Calculated properties

At the DFT-r2SCAN level, a Ga atom (bonded to 4 O; 3.74 Å from the defect) at interstitial H (charge +1; as a hydroxyl; nearest metals In at 2.6 Å, In at 2.6 Å, In at 2.9 Å, Ga at 3.1 Å and In at 3.1 Å) in a-InGaZnO₄ at a low density of 5.24 g/cm³ (remark: not checked against measurements; a learned potential made the glass; without the cell's charged background, about 0.2 eV higher per unit of positive charge; with the core hole its sign may differ) shows an initial-state Ga 1s core-level shift (CLS) from the mean Ga binding energy in the defect-free film of 0.03 eV and an initial-state chemical shift of the Ga 1s XPS binding energy from the same atom's defect-free value of 0.02 eV.